Simulation summary

- interstitial O solute at the Σ33 (-2 -13 5)/(-3 -3 2) asymmetric grain boundary of bcc Mo, θ = 33.6°, MLIP stability rank 47/90 (rank 1 most stable), solute coverage 0.72 atoms/nm²: r²SCAN shortest O-Mo contact 1.98 Å, Bader charge q$_{B}$ of the O impurity -1.26 e, Voronoi polyhedron volume of the O impurity 11.3 Å3